Computed values

PET-MAD-S 1.6 (machine-learned potential) gives ZrW$_{3}$O$_{8}$ (P1, triclinic) an elastic Debye temperature of 510.9 K.